- tetragonal AcCuOTe (P4/nmm): vdW-DF2 lowest optical phonon at the zone centre (negative if imaginary) -43.99 cm⁻¹
- tetragonal BaPt2Ga2 (I4/mmm): GGA-PBEsol lowest optical phonon at the zone centre (negative if imaginary) 76.24 cm⁻¹, resistivity from phonons at 300 K (in the basal plane) 18.45 μΩ cm, resistivity from phonons at 300 K (along c) 44.14 μΩ cm, electron-phonon coupling constant λ 0.572, electrons' mean free path at 300 K 5.307 nm